Crystal	Space group	System	Theory	Remark	Result
Ti4CoNi3Si4	Pm	-	mBEEF	-	density of states within about 0.4 eV of the Fermi level 0.604 states/eV per atom
SiBi₃O₇	No. 20	-	r2SCAN meta-GGA	doubtful: the average over energy may be far from the value at the Fermi level itself, and can even change the other way	density of states within about 0.4 eV of the Fermi level 0.270 states/eV per atom
Ru₄FeAl₃	No. 123	-0.75% [001] uniaxial strain	r2SCAN meta-GGA	-	density of states within about 0.4 eV of the Fermi level 0.624 states/eV per atom; largest spin moment on one atom 2.815 μB; energy relative to the unstrained cell 0.801 meV/atom; uniaxial stress, positive in tension -2.108 GPa
Ir5Al6	Immm	-	SCAN	-	density of states within about 0.4 eV of the Fermi level 0.246 states/eV per atom
Zr₂CrMnCo₂	No. 63	-	r2SCAN meta-GGA	doubtful: it relaxed to a cell whose proportions differ from the given one's by over 8%	density of states within about 0.4 eV of the Fermi level 0.752 states/eV per atom; spin polarisation near the Fermi level -8.72 %; shear modulus (Hill average) 69.22 GPa; Young's modulus (Hill average) 176.4 GPa; largest spin moment on one atom 3.066 μB; Poisson's ratio (Hill average) 0.274
In₂PAs	No. 156	-	DFT (PBEsol)	-	density of states within about 0.4 eV of the Fermi level 0.398 states/eV per atom; energy relative to the P-3m1 order with 12% unlike pairs -0.927 meV/atom
V₂Se₃Te	No. 187	-	DFT (PBEsol)	-	density of states within about 0.4 eV of the Fermi level 0.562 states/eV per atom; spin polarisation near the Fermi level -22.43 %; largest spin moment on one atom 0.847 μB
Mn₄Co₈Sn₃Si	No. 166	with the lattice vectors of Mn₄Co₈Ge₃Si	DFT (PBEsol)	-	density of states within about 0.4 eV of the Fermi level 0.427 states/eV per atom; spin polarisation near the Fermi level 31.30 %; largest spin moment on one atom 3.025 μB
U₂CoS₅	No. 15	biaxially strained by +4.5% in the (001) plane, cell otherwise fixed	DFT (PBEsol)	-	density of states within about 0.4 eV of the Fermi level 1.475 states/eV per atom; spin polarisation near the Fermi level 75.94 %; largest spin moment on one atom 1.655 μB; energy relative to the unstrained cell 32.27 meV/atom; mean in-plane stress, positive in tension 6.027 GPa
Sr₃Ag₂Zn₂P₄	No. 164	biaxially strained by +2.4% in the (101̄0) plane, cell otherwise fixed	vdW-DF-cx	-	density of states within about 0.4 eV of the Fermi level 0.081 states/eV per atom
Co5CuTi6	Cmmm	-	r2SCAN meta-GGA	-	density of states within about 0.4 eV of the Fermi level 0.692 states/eV per atom; spin polarisation near the Fermi level 44.61 %; largest spin moment on one atom 1.434 μB
SrCu₄Sn₂	No. 140	-	MS1	-	density of states within about 0.4 eV of the Fermi level 0.282 states/eV per atom
Nb₄W₂Si₃Ge	No. 74	-	DFT (PBEsol)	-	density of states within about 0.4 eV of the Fermi level 0.597 states/eV per atom; energy relative to the Amm2 order 2.254 meV/atom
NbGeC₂	No. 156	with the lattice vectors of NbSiC₂	DFT (PBEsol)	-	density of states within about 0.4 eV of the Fermi level 0.329 states/eV per atom
BeTl2GeTe4	I-42m	I-42m order with 33% unlike pairs	DFT-LDA	-	density of states within about 0.4 eV of the Fermi level 0.327 states/eV per atom
Fe₂PtCu₈	No. 12	-	r2SCAN meta-GGA	-	density of states within about 0.4 eV of the Fermi level 0.467 states/eV per atom; spin polarisation near the Fermi level -36.27 %; largest spin moment on one atom 3.000 μB